Simulation summary

With the study of doping limits (r2SCAN, against HSE06's band edges), we obtain for wurtzite BP [P63mc] a n-type doping limit below the conduction-band bottom of -0.83 eV and a p-type doping limit above the valence-band top of -1.19 eV.
With the study of doping limits (r2SCAN+rVV10, against HSE06's band edges), we obtain for copper magnesium tin selenide [I-4, #82] a n-type doping limit below the conduction-band bottom of 0.365 eV and a p-type doping limit above the valence-band top of 0.16 eV.
With the study of doping limits (r2SCAN+rVV10, against HSE06's band edges), we obtain for BaCuScTe3 [Cmcm] a n-type doping limit below the conduction-band bottom of 0.324 eV and a p-type doping limit above the valence-band top of -0.55 eV.
With the study of doping limits (r2SCAN, against HSE06's band edges), we obtain for double perovskite barium indium tantalate a n-type doping limit below the conduction-band bottom of 1.80 eV, a p-type doping limit above the valence-band top of 1.15 eV and a lower doping limit of 1.15 eV.
Calculations on Zn2GeSiN4 [P21, #4] with the study of doping limits (r2SCAN, against HSE06's band edges) yield a n-type doping limit below the conduction-band bottom of 0.56 eV and a p-type doping limit above the valence-band top of 1.46 eV.
Calculations on ottemannite ditin trisulfide [Pnma, #62] with the study of doping limits (r2SCAN+rVV10, against HSE06's band edges) yield a n-type doping limit below the conduction-band bottom of -0.08 eV, a p-type doping limit above the valence-band top of -0.07 eV and a higher doping limit of -0.07 eV.
With the study of doping limits (r2SCAN, against HSE06's band edges), we obtain for Dy2Zr2O7 [Fd-3m] a n-type doping limit below the conduction-band bottom of 0.68 eV.
With the study of doping limits (r2SCAN, against HSE06's band edges), we obtain for BaAg2SnS4 [I222, #23] a n-type doping limit below the conduction-band bottom of 0.70 eV and a p-type doping limit above the valence-band top of -1.00 eV.